[r2SCAN+rVV10] ZrNbFe₄Sn₂(111) (space group P4/mmm): E_vac − EF = 4.11 eV
[r2SCAN meta-GGA] Fe7Si (space group Pm-3), (210) surface: E_vac − EF = 4.47 eV
[r2SCAN meta-GGA] Ti₂Mn₂FeAl(130) (space group Cmcm): E_vac − EF = 3.88 eV
[r2SCAN meta-GGA] MnOs2O6 (space group C2/m), (111) surface: E_vac − EF = 5.50 eV
[r2SCAN meta-GGA] ScTi₄Mn₂(101̄7) (space group R3̄m): E_vac − EF = 4.12 eV
[r2SCAN meta-GGA] Mn₄Ir₃Ga(116) (space group I4̄m2): E_vac − EF = 4.61 eV
[r2SCAN meta-GGA] MnP-type NiSi (space group Pnma), (111) surface, no spin: E_vac − EF = 4.73 eV [experiment: NiSi (Pnma): work function = 4.82 eV]
[r2SCAN meta-GGA] LiSr₄CuNi₂N₄(100) (space group Fmmm), no spin: E_vac − EF = 2.24 eV
[r2SCAN meta-GGA] SnGe(101̄) (space group C2/m): E_vac − EF = 4.61 eV
[r2SCAN meta-GGA] Fe₂Co₄NiBe(112) (space group P4/mmm): E_vac − EF = 4.77 eV
[r2SCAN meta-GGA] NaIn₃(211) (space group Pm3̄m): E_vac − EF = 3.44 eV
[r2SCAN meta-GGA] Mn₂CuGa(331) (space group Fm3̄m): E_vac − EF = 4.27 eV
[r2SCAN meta-GGA] Li5NiN2 (space group P6/mmm), (21-30) surface: E_vac − EF = 2.60 eV
[r2SCAN meta-GGA] monoclinic Ni₄B₃(112̄), no spin: E_vac − EF = 4.95 eV
[r2SCAN meta-GGA] ZrTiMn₃Si(101̄0) (space group P6₃mc): E_vac − EF = 4.16 eV
[r2SCAN meta-GGA] HfMnP(101) (space group Pnma): E_vac − EF = 3.75 eV
[r2SCAN meta-GGA] W2Al4Si (space group C2/m), (112) surface: E_vac − EF = 4.51 eV
[r2SCAN meta-GGA] SrGe₄(101̄4) (space group R3̄m): E_vac − EF = 3.95 eV
[r2SCAN meta-GGA] LuCoC(210) (space group P2₁/c), no spin: E_vac − EF = 2.75 eV
[r2SCAN meta-GGA] Fe7Al (space group C2/m), (201) surface: E_vac − EF = 4.74 eV
[r2SCAN meta-GGA] MnCu₂(116) (space group I4/mmm): E_vac − EF = 4.29 eV
[r2SCAN meta-GGA] TiCo₂Be(331) (space group Fm3̄m), no spin: E_vac − EF = 4.10 eV
[r2SCAN+rVV10] La₂SbTe₂(310) (space group Ibam): E_vac − EF = 3.88 eV
[r2SCAN meta-GGA] V₂BeP(012) (space group P2₁/m): E_vac − EF = 4.59 eV